Computed values

Mo replacing Ni at a (101) twin boundary in NiSi (MnP-type), solute coverage 1.98 atoms/nm²; LDA (remark: a lower structure may exist; the solute changed the boundary's structure; the functionals differ on the solute's moment); magnetic moment of the Mo solute: 0.00 μB